{"formula": "trigonal Ni2Al3", "sg": "P-3m1", "case": "ruthenium–vacancy complex (Ru(i)–V(Al)), vacancy on the 2d Al site, in a hole beside the vacant site", "xc": "LAK + defect scattering theory", "remark": "not checked against measurements", "average residual resistivity per at.% over crystal directions, dilute limit [μΩ cm per at.%]": 27.9}